Task: estimate the PBEsol, on the structure from r²SCAN+rVV10 result for Cd2 Cl3 [C2/m].
Answer: PBEsol high-frequency dielectric constant 3.98

Task: estimate the PBEsol, on the structure from r²SCAN+rVV10 result for Br3 Cl2 Li3 O4 [C2].
Answer: PBEsol high-frequency dielectric constant 3.2

Q: What does PBEsol, on the structure from r²SCAN give for SrC4O4 [I-4m2]?
A: The PBEsol high-frequency dielectric constant is 3.04.